Calculations on tetragonal AgCuAl₂Te₄ (space group I-42m, #121) with PBEsol (remark: doubtful) yield a mean electronic dielectric constant ε∞ of 10.12 and a zero-frequency electronic refractive index (directional average) of 3.182.
With LAK, we obtain for Ca substituting for Mg (site 1 of 5) in Mg12PdIn3 (space group P4/mmm) (4.17% Ca) a density of electronic states g(E) within roughly 0.4 eV on either side of the Fermi level of 0.397 states/eV per atom.
Calculations on a (11-20)-oriented rhombohedral KLuO₂ surface (space group R-3m, #166) (d_slab = 10.1 Å) with r2SCAN yield an electron affinity χ of 1.06 eV.
With r2SCAN+SOC, we obtain for the (10-10) surface of Hf2As (space group P-62m) (18.7 Å film) a density of electronic states g(E) within roughly 0.2 eV on either side of the Fermi level of 0.589 states/eV per atom.
With optB86b-vdW, we obtain for a Cu substitutional on Ni in cubic LiZrNiIn (space group F-43m, #216) (1-in-8 replacement) (remark: doubtful) a total spin moment per cell of 0.001 μ_B and a max. atomic spin moment ms of 0.000 μ_B.
Calculations on tetragonal FeCoGa (space group I4mm, #107) with MACE-MPA-0 (machine-learned potential) yield a formation energy from the elements of -0.13 eV atom⁻¹.
Calculations on a Se substitutional on As (site 3 of 5) in monoclinic Mo₄P₃As₅ (space group Cm, #8) (1-in-15 replacement) with r2SCAN+rVV10 yield a density of electronic states g(E) within roughly 0.4 eV on either side of the Fermi level of 0.343 states/eV per atom.
With BEEF-vdW, we obtain for a neutral Ge vacancy (8-fold site) in CaZn4Ge3 (space group P4/mmm) (32-atom cell, from the pure elements) (remark: doubtful: it includes the strain energy of another functional's geometry) a defect formation enthalpy ΔHf of -0.43 eV.
With r2SCAN, we obtain for a (101)-oriented tetragonal CaCoF₄ surface (space group I4₁/a, #88) (d_slab = 9.4 Å) a specific surface energy of 0.69 J m⁻².
With r2SCAN+rVV10+SOC, we obtain for tetragonal HfMoN (space group P4/nmm, #129) a formation energy from the elements of -1.33 eV atom⁻¹.
With PBEsol, we obtain for a neutral Si vacancy (site 3 of 3) in monoclinic SiSn (space group P2/m, #10) (calculated in a cell of 24 atoms) a density of electronic states g(E) within roughly 0.4 eV on either side of the Fermi level of 0.267 states/eV per atom.
Calculations on a C substitutional on N in triclinic W₂NCl₈ (space group P-1, #2) (1-in-4 replacement) with r2SCAN+rVV10 yield a density of electronic states g(E) within roughly 0.4 eV on either side of the Fermi level of 0.420 states/eV per atom.
Calculations on orthorhombic Ni₂SnAs (space group Pmmn, #59) with optB88-vdW yield a density of electronic states g(E) within roughly 0.4 eV on either side of the Fermi level of 0.529 states/eV per atom.
Calculations on V substituting for Nb in rhombohedral KNbO3 (space group R3m) (25% V) with LDA yield a computed widest gap in the density of states around EF of 2.380 eV and a computed gap between the highest occupied and lowest unoccupied levels of 2.380 eV.
Calculations on Li2ZrF6 (space group P-31m) with r2SCAN+rVV10 yield a computed Eg of 7.49 eV.
With HISS, we obtain for a (100)-oriented orthorhombic Y₂GaSi₂ surface (space group Immm, #71) (d_slab = 8.0 Å) (remark: doubtful: it includes the strain energy of another functional's geometry) a specific surface energy of 1.40 J m⁻².
With LDA, we obtain for PtBiAs (space group P213) a density of electronic states g(E) within roughly 0.4 eV on either side of the Fermi level of 0.239 states/eV per atom.
With r2SCAN, we obtain for a Bi substitutional on Ti (next to 2 C and 4 N) in orthorhombic TiHfCN (space group Pmm2, #25) (1-in-8 replacement) a substitutional energy of 7.44 eV.
With HSE06, we obtain for orthorhombic Gd₂Te₃ (space group Pnma, #62) a max. atomic spin moment ms of 7.086 μ_B.
Calculations on a (110)-oriented tetragonal NiSe surface (space group P4₂/mnm, #136) (d_slab = 9.1 Å) with r2SCAN yield an electron work function of 4.80 eV.
With PBEsol, we obtain for Fe3N2 (space group Pnma) a total magnetic moment per atom of 0.99 μ_B/atom.
With HSE06, we obtain for orthorhombic Sr₂PdNiAs₄ (space group Amm2, #38) (remark: doubtful: it includes the strain energy of another functional's geometry) a formation energy from the elements of -0.82 eV atom⁻¹.
With HSE06, we obtain for a (11-20) thin film of GaAl₃P₃As (≈10-Å-thick layer with the outermost As substituted by N, indices in the ordered crystal's lattice basis) an ionization potential of 6.04 eV.
With HSE03, we obtain for orthorhombic NbCoGe (space group Pnma, #62) a density of electronic states g(E) within roughly 0.4 eV on either side of the Fermi level of 0.338 states/eV per atom.